First-principles data

With DFT (r2SCAN), we obtain for Zn2SnGeN4 (Pmn21) a cell volume per atom of 12.3 Å³/atom.